Simulation summary

Ba₃Ga₄Si₂ in C2/m | r2SCAN meta-GGA (remark: metallic, and in good metals electrons carry most of the heat) | Wiedemann–Franz electronic thermal conductivity at room temperature 5.5 W/(m K) | K/μ 1.23 | longitudinal wave speed c_L 4.52 km/s | sound velocity v_T (shear mode) 2.82 km/s | mean sound velocity v_m 3.11 km/s | Debye temp. 307 K | amorphous limit of the lattice thermal conductivity 0.62 W/(m K)
CoPtSi in F4̄3m | r2SCAN meta-GGA (remark: metallic, and in good metals electrons carry most of the heat) | Wiedemann–Franz electronic thermal conductivity at room temperature 180 W/(m K) | K/μ 2.06 | longitudinal wave speed c_L 4.95 km/s | sound velocity v_T (shear mode) 2.69 km/s | mean sound velocity v_m 3.00 km/s | Debye temp. 372 K | amorphous limit of the lattice thermal conductivity 1.0 W/(m K)
MgZrGa₂ in P4/mmm | r2SCAN meta-GGA (remark: metallic, and in good metals electrons carry most of the heat) | Wiedemann–Franz electronic thermal conductivity at room temperature 81 W/(m K) | K/μ 1.40 | longitudinal wave speed c_L 5.52 km/s | sound velocity v_T (shear mode) 3.34 km/s | mean sound velocity v_m 3.69 km/s | Debye temp. 421 K | amorphous limit of the lattice thermal conductivity 0.99 W/(m K)
Ti₂MoNi in Fm3̄m | r2SCAN meta-GGA (remark: metallic, and in good metals electrons carry most of the heat) | Wiedemann–Franz electronic thermal conductivity at room temperature 60 W/(m K) | K/μ 2.15 | longitudinal wave speed c_L 6.34 km/s | sound velocity v_T (shear mode) 3.39 km/s | mean sound velocity v_m 3.79 km/s | Debye temp. 464 K | amorphous limit of the lattice thermal conductivity 1.2 W/(m K)
lanthanum monogermanide in Cmcm | r2SCAN meta-GGA (remark: metallic, and in good metals electrons carry most of the heat) | Wiedemann–Franz electronic thermal conductivity at room temperature 11 W/(m K) | K/μ 1.82 | longitudinal wave speed c_L 4.15 km/s | sound velocity v_T (shear mode) 2.34 km/s | mean sound velocity v_m 2.60 km/s | Debye temp. 258 K | amorphous limit of the lattice thermal conductivity 0.55 W/(m K)
Ti₆PtIn in Pm3̄ | r2SCAN meta-GGA (remark: metallic, and in good metals electrons carry most of the heat) | Wiedemann–Franz electronic thermal conductivity at room temperature 10 W/(m K) | K/μ 2.04 | longitudinal wave speed c_L 5.39 km/s | sound velocity v_T (shear mode) 2.94 km/s | mean sound velocity v_m 3.28 km/s | Debye temp. 380 K | amorphous limit of the lattice thermal conductivity 0.95 W/(m K)
SrCa₂Zn₂ in Cmmm | r2SCAN meta-GGA (remark: metallic, and in good metals electrons carry most of the heat) | electronic thermal conductivity at room temperature from the Wiedemann–Franz law (PBEsol) 31 W/(m K) | K/μ 1.84 | longitudinal wave speed c_L 3.75 km/s | sound velocity v_T (shear mode) 2.11 km/s | mean sound velocity v_m 2.34 km/s | Debye temp. 220 K | amorphous limit of the lattice thermal conductivity 0.44 W/(m K)
HfTa₂NbC₄ in P2/m | r2SCAN meta-GGA (remark: metallic, and in good metals electrons carry most of the heat) | Wiedemann–Franz electronic thermal conductivity at room temperature 29 W/(m K) | K/μ 1.39 | longitudinal wave speed c_L 6.99 km/s | sound velocity v_T (shear mode) 4.23 km/s | mean sound velocity v_m 4.68 km/s | Debye temp. 618 K | amorphous limit of the lattice thermal conductivity 1.7 W/(m K)
W₃Mo in I4/mmm | r2SCAN meta-GGA (remark: metallic, and in good metals electrons carry most of the heat) | Wiedemann–Franz electronic thermal conductivity at room temperature 130 W/(m K) | K/μ 2.04 | longitudinal wave speed c_L 5.48 km/s | sound velocity v_T (shear mode) 2.98 km/s | mean sound velocity v_m 3.33 km/s | Debye temp. 394 K | amorphous limit of the lattice thermal conductivity 1.0 W/(m K)
Sc₄RuGa₃ in P4/mmm | r2SCAN meta-GGA (remark: metallic, and in good metals electrons carry most of the heat) | Wiedemann–Franz electronic thermal conductivity at room temperature 34 W/(m K) | K/μ 1.76 | longitudinal wave speed c_L 5.53 km/s | sound velocity v_T (shear mode) 3.14 km/s | mean sound velocity v_m 3.50 km/s | Debye temp. 396 K | amorphous limit of the lattice thermal conductivity 0.95 W/(m K)
CaRh₂GaGe in I4mm | r2SCAN meta-GGA (remark: metallic, and in good metals electrons carry most of the heat) | Wiedemann–Franz electronic thermal conductivity at room temperature 43 W/(m K) | K/μ 2.11 | longitudinal wave speed c_L 4.92 km/s | sound velocity v_T (shear mode) 2.65 km/s | mean sound velocity v_m 2.96 km/s | Debye temp. 336 K | amorphous limit of the lattice thermal conductivity 0.83 W/(m K)
SrMgPdZn in R3m | r2SCAN meta-GGA (remark: metallic, and in good metals electrons carry most of the heat) | Wiedemann–Franz electronic thermal conductivity at room temperature 45 W/(m K) | K/μ 2.46 | longitudinal wave speed c_L 3.74 km/s | sound velocity v_T (shear mode) 1.92 km/s | mean sound velocity v_m 2.15 km/s | Debye temp. 221 K | amorphous limit of the lattice thermal conductivity 0.50 W/(m K)
Nb₇As₄ in C2/m | r2SCAN meta-GGA (remark: metallic, and in good metals electrons carry most of the heat) | electronic thermal conductivity at room temperature from the Wiedemann–Franz law (PBEsol) 6.8 W/(m K) | K/μ 2.04 | longitudinal wave speed c_L 6.12 km/s | sound velocity v_T (shear mode) 3.33 km/s | mean sound velocity v_m 3.72 km/s | Debye temp. 430 K | amorphous limit of the lattice thermal conductivity 1.1 W/(m K)
ScPdGa in Pnma | r2SCAN meta-GGA (remark: metallic, and in good metals electrons carry most of the heat) | Wiedemann–Franz electronic thermal conductivity at room temperature 19 W/(m K) | K/μ 3.27 | longitudinal wave speed c_L 4.78 km/s | sound velocity v_T (shear mode) 2.23 km/s | mean sound velocity v_m 2.51 km/s | Debye temp. 289 K | amorphous limit of the lattice thermal conductivity 0.77 W/(m K)
LuAg₄ in I4/m | r2SCAN meta-GGA (remark: metallic, and in good metals electrons carry most of the heat) | Wiedemann–Franz electronic thermal conductivity at room temperature 83 W/(m K) | K/μ 2.91 | longitudinal wave speed c_L 3.64 km/s | sound velocity v_T (shear mode) 1.77 km/s | mean sound velocity v_m 1.99 km/s | Debye temp. 223 K | amorphous limit of the lattice thermal conductivity 0.57 W/(m K)
Ni5SnSb in P4/mmm | r2SCAN meta-GGA (remark: metallic, and in good metals electrons carry most of the heat) | Wiedemann–Franz electronic thermal conductivity at room temperature 45 W/(m K) | K/μ 3.03 | longitudinal wave speed c_L 5.05 km/s | sound velocity v_T (shear mode) 2.42 km/s | mean sound velocity v_m 2.72 km/s | Debye temp. 337 K | amorphous limit of the lattice thermal conductivity 0.95 W/(m K)
ZrTi3N4 in Cmmm | r2SCAN meta-GGA (remark: metallic, and in good metals electrons carry most of the heat) | Wiedemann–Franz electronic thermal conductivity at room temperature 35 W/(m K) | K/μ 1.55 | longitudinal wave speed c_L 9.40 km/s | sound velocity v_T (shear mode) 5.53 km/s | mean sound velocity v_m 6.13 km/s | Debye temp. 843 K | amorphous limit of the lattice thermal conductivity 2.4 W/(m K)
TiW₂ in P3̄m1 | r2SCAN meta-GGA (remark: metallic, and in good metals electrons carry most of the heat) | Wiedemann–Franz electronic thermal conductivity at room temperature 47 W/(m K) | K/μ 2.77 | longitudinal wave speed c_L 4.95 km/s | sound velocity v_T (shear mode) 2.44 km/s | mean sound velocity v_m 2.74 km/s | Debye temp. 324 K | amorphous limit of the lattice thermal conductivity 0.86 W/(m K)
BaYPd₂Ga₂ in P3̄m1 | r2SCAN meta-GGA (remark: metallic, and in good metals electrons carry most of the heat) | Wiedemann–Franz electronic thermal conductivity at room temperature 16 W/(m K) | K/μ 4.52 | longitudinal wave speed c_L 3.52 km/s | sound velocity v_T (shear mode) 1.45 km/s | mean sound velocity v_m 1.64 km/s | Debye temp. 171 K | amorphous limit of the lattice thermal conductivity 0.44 W/(m K)
Sc₂ZrZn₃ in P4/mmm | r2SCAN meta-GGA (remark: metallic, and in good metals electrons carry most of the heat) | electronic thermal conductivity at room temperature from the Wiedemann–Franz law (PBEsol) 15 W/(m K) | K/μ 1.83 | longitudinal wave speed c_L 5.28 km/s | sound velocity v_T (shear mode) 2.97 km/s | mean sound velocity v_m 3.30 km/s | Debye temp. 372 K | amorphous limit of the lattice thermal conductivity 0.90 W/(m K)
Mg2Pd2Ga3 in C2/m | r2SCAN meta-GGA (remark: metallic, and in good metals electrons carry most of the heat) | Wiedemann–Franz electronic thermal conductivity at room temperature 50 W/(m K) | K/μ 2.17 | longitudinal wave speed c_L 4.77 km/s | sound velocity v_T (shear mode) 2.55 km/s | mean sound velocity v_m 2.85 km/s | Debye temp. 330 K | amorphous limit of the lattice thermal conductivity 0.83 W/(m K)
ScNi₆P₄ in P6̄m2 | r2SCAN meta-GGA (remark: metallic, and in good metals electrons carry most of the heat) | Wiedemann–Franz electronic thermal conductivity at room temperature 21 W/(m K) | K/μ 2.70 | longitudinal wave speed c_L 6.51 km/s | sound velocity v_T (shear mode) 3.24 km/s | mean sound velocity v_m 3.64 km/s | Debye temp. 475 K | amorphous limit of the lattice thermal conductivity 1.4 W/(m K)
SrPd₄B in Pnma | r2SCAN meta-GGA (remark: metallic, and in good metals electrons carry most of the heat) | Wiedemann–Franz electronic thermal conductivity at room temperature 38 W/(m K) | K/μ 2.65 | longitudinal wave speed c_L 4.47 km/s | sound velocity v_T (shear mode) 2.24 km/s | mean sound velocity v_m 2.51 km/s | Debye temp. 293 K | amorphous limit of the lattice thermal conductivity 0.76 W/(m K)
Zr2Ru3In in P4/mmm | r2SCAN meta-GGA (remark: metallic, and in good metals electrons carry most of the heat) | Wiedemann–Franz electronic thermal conductivity at room temperature 80 W/(m K) | K/μ 2.14 | longitudinal wave speed c_L 5.59 km/s | sound velocity v_T (shear mode) 3.00 km/s | mean sound velocity v_m 3.35 km/s | Debye temp. 388 K | amorphous limit of the lattice thermal conductivity 0.98 W/(m K)